1. NiPtZn2 (#123): DFT (r2SCAN) interband contribution to ε_2 at 3 eV 10, interband contribution to ε_2 at 5 eV 6.7
2. Ru3Zn (#187): DFT (r2SCAN) reflectance trough wavelength 460 nm, reflectance at the dip 65 %
3. MnAu5Ga (#63): r2SCAN with spin–orbit coupling anisotropy constant K 0.57 MJ/m³, magnetocrystalline anisotropy energy 0.44 meV per magnetic atom
4. stenonite (Sr2Al(CO3)F5): DFT (r2SCAN) stiffness coefficient c44 17.8 GPa, stiffness coefficient c55 34.6 GPa, stiffness coefficient c66 43.0 GPa, stiffness coefficient c15 -2.8 GPa, stiffness coefficient c25 6.2 GPa, stiffness coefficient c35 9.8 GPa
5. PbMnCl6 (C2/c): r2SCAN+U+rVV10 conduction-band effective mass along b 1.4 m₀, electron effective mass at 3° from c* 1.9 m₀, electron mass 3° off the a-axis 4.3 m₀
6. ZnInAlTe3Se (#1): r2SCAN+rVV10 ΔH_f -0.59 eV/atom
7. Li4CoF6 (Cmcm): hybrid DFT (HSE06) calculated smallest valence-to-conduction band separation at the same k-point 5.44 eV
8. Ba2CeThO6 (#14): DFT (r2SCAN) Ba 5p orbital occupancy per atom 5.9, normalized first moment of the occupied Ba 5p projected density of states about the VBM -10.87 eV, Ce 5d orbital occupancy per atom 1.5, normalized first moment of the occupied Ce 5d projected density of states about the VBM -2.27 eV, Ce 4f orbital occupancy per atom 0.9, normalized first moment of the occupied Ce 4f projected density of states about the VBM -0.99 eV